Pb2CdSeTe2 (I4/mmm) by DFT (PBEsol) => cell volume per atom 30.3 Å^3/atom